| Compound | Space group | Method | Remark | B/G ratio | v_l [km/s] | Transverse wave speed c_T [km/s] | Average sound speed v_avg [km/s] | Debye characteristic temperature [K] | Amorphous limit of the lattice thermal conductivity [W/mK] |
|---|---|---|---|---|---|---|---|---|---|
| Cu1 Ir5 La8 | I4̄ | r2SCAN meta-GGA | metallic, and in good metals electrons carry most of the heat | 3.88 | 3.02 | 1.32 | 1.49 | 149 | 0.36 |
| As2 Ce1 Mn1 O8 | I4̄m2 | r²SCAN+U | - | 2.76 | 6.13 | 3.03 | 3.40 | 431 | 1.2 |
| Bi1 K3 S3 | P2₁3 | r²SCAN+rVV10 | - | 1.69 | 3.16 | 1.82 | 2.02 | 195 | 0.40 |
| Hf2Zr2Co2In5 | P2/m | r2SCAN meta-GGA | metallic, and in good metals electrons carry most of the heat | 1.63 | 4.48 | 2.60 | 2.89 | 317 | 0.73 |
| Ba1 Fe2 O4 | Cmc2₁ | r²SCAN+U | - | 2.27 | 4.94 | 2.60 | 2.91 | 347 | 0.91 |
| Cu1 Ga1 | C2/m | r2SCAN meta-GGA | - | 2.02 | 4.89 | 2.67 | 2.98 | 369 | 0.98 |
| Ag6SiO4(SO4) | I41/amd | r2SCAN meta-GGA | - | 3.68 | 4.28 | 1.91 | 2.16 | 269 | 0.79 |
| La3 Pd5 | P6̄2m | r2SCAN meta-GGA | metallic, and in good metals electrons carry most of the heat | 3.56 | 3.76 | 1.70 | 1.92 | 202 | 0.50 |
| Ba2 O6 U1 Zn1 | Fm3̄m | r2SCAN meta-GGA | - | 2.43 | 5.01 | 2.58 | 2.89 | 351 | 0.94 |
| C₄H₁₂N₂O₁₃Sr₂ | P1̄ | r²SCAN+rVV10 | - | 2.45 | 3.66 | 1.88 | 2.11 | 287 | 0.86 |
| MgVP2O7 | P21/c | r²SCAN+U | - | 1.95 | 7.93 | 4.38 | 4.88 | 648 | 1.9 |
| LaIrGaN | P4/nmm | r2SCAN meta-GGA | metallic, and in good metals electrons carry most of the heat | 3.11 | 4.52 | 2.14 | 2.41 | 277 | 0.73 |
| C2 Na2 Pd1 | P3̄m1 | r2SCAN meta-GGA | - | 2.32 | 4.88 | 2.55 | 2.86 | 325 | 0.81 |
| Na1 O4 Ru2 | Pnma | r2SCAN meta-GGA | metallic, and in good metals electrons carry most of the heat | 2.47 | 6.44 | 3.30 | 3.70 | 501 | 1.5 |
| Ba4Y2Cu7O15 | Cmmm | r2SCAN meta-GGA | metallic, and in good metals electrons carry most of the heat | 2.23 | 5.58 | 2.95 | 3.30 | 414 | 1.1 |
| Ca2Sc3S6 | C2/m | r2SCAN meta-GGA | metallic, and in good metals electrons carry most of the heat | 1.46 | 6.69 | 4.00 | 4.43 | 474 | 1.1 |